First-principles data

r2SCAN+D3(BJ) run on C7H5IO2 [P21], at 4.5 GPa (remark: doubtful) finished: minimum first-shell distance around H = 1.018 Å
HSE06+D3 run on C6H6Se4 [P21] finished: minimum first-shell distance around H = 1.084 Å, longest H–neighbour distance in the first coordination sphere = 1.097 Å
r2SCAN+rVV10 run on Si2H2Cl4 [P21/c] finished: minimum first-shell distance around H = 1.475 Å, longest H–neighbour distance in the first coordination sphere = 1.475 Å
DFT-HSE06 run on Li2HPS4 [P1], -3% uniaxial strain along [100], other dimensions held (remark: doubtful: two programs disagree under PBEsol) finished: minimum first-shell distance around H = 1.349 Å, longest H–neighbour distance in the first coordination sphere = 1.349 Å
HSE06+D3 run on C7H8S [P21] finished: minimum first-shell distance around H = 1.081 Å, longest H–neighbour distance in the first coordination sphere = 1.342 Å
r2SCAN+D3(BJ) run on C12H8AgN5O3 [C2] finished: minimum first-shell distance around H = 1.080 Å, longest H–neighbour distance in the first coordination sphere = 1.083 Å
r2SCAN+D3(BJ) run on C11H15CuCl2N2O2 [P1], at 4 GPa (remark: doubtful: two programs disagree under rVV10) finished: minimum first-shell distance around H = 0.976 Å
r2SCAN+D3(BJ) run on C3H5AuClN [P21/m] finished: minimum first-shell distance around H = 1.088 Å, longest H–neighbour distance in the first coordination sphere = 1.093 Å
HSE06+D3 run on C8H8Br4 [P21/c] finished: minimum first-shell distance around H = 1.088 Å, longest H–neighbour distance in the first coordination sphere = 1.097 Å
r2SCAN+D3(BJ) run on C10H2Cl2O2S2 [P21/c] finished: minimum first-shell distance around H = 1.078 Å, longest H–neighbour distance in the first coordination sphere = 1.080 Å
r2SCAN+D3(BJ) run on C18H10Cl2N2O4 [P21/c] (remark: doubtful: a label or description may not fit the structure that was computed) finished: minimum first-shell distance around H = 1.080 Å, longest H–neighbour distance in the first coordination sphere = 1.084 Å
r2SCAN+D3(BJ) run on C4HN5 [P21/c] finished: minimum first-shell distance around H = 1.023 Å, longest H–neighbour distance in the first coordination sphere = 1.023 Å